When CsRbK2ZnSb2 in R3m, No. 160 is calculated with r2SCAN+D4 (remark: doubtful: it includes the strain energy of another functional's geometry), the heat of formation is -0.52 eV per atom. We ran RPA@r2SCAN on KPbIrH6 in P3m1, No. 156 and found that its heat of formation is -0.09 eV per atom. When MgSn2O3 in Pmm2, No. 25 is calculated with r²SCAN, the heat of formation is -1.61 eV per atom. When K2OsO2Br2Cl2 in Fmmm, No. 69 is calculated with r2SCAN+D3(BJ)-ATM, the heat of formation is -1.45 eV per atom. We ran PBEsol on MgScInGa in Pmmm, No. 47 and found that its heat of formation is -0.43 eV per atom. We ran HSE06 on LiSr2PO in P4/mmm, No. 123 and found that its heat of formation is -1.69 eV per atom. When KCoSe2 in R3m, No. 160 is calculated with LDA (remark: doubtful: it includes the strain energy of another functional's geometry), the heat of formation is -0.62 eV per atom. When Mg2TiGa in P4/mmm, No. 123 is calculated with vdW-DF3-opt2, the heat of formation is -0.14 eV per atom. When Ba3Hf3Sb2P4 in P-1, No. 2 is calculated with WC, the heat of formation is -1.05 eV per atom. We ran PBEsol on MoNi3 in Pm-3n, No. 223 and found that its heat of formation is -0.06 eV per atom. When Y3RuNi2 in P4/mmm, No. 123 is calculated with SevenNet-0 (machine-learned potential), the heat of formation is -0.37 eV per atom. We ran LDA on VMoIrRh in Pmmm, No. 47 and found that its heat of formation is -0.35 eV per atom. When K3TaS2Se2 in Fmm2, No. 42 is calculated with r²SCAN, the heat of formation is -1.41 eV per atom. We ran r²SCAN on Cs3Li3Sb2 in R-3m, No. 166 and found that its heat of formation is -0.63 eV per atom. When InBNAs in R3m is calculated with r²SCAN, the heat of formation is -0.19 eV per atom. We ran HSE06 on Si4CGe3 in P-4m2, No. 115 (remark: doubtful: it includes the strain energy of another functional's geometry) and found that its heat of formation is 0.27 eV per atom.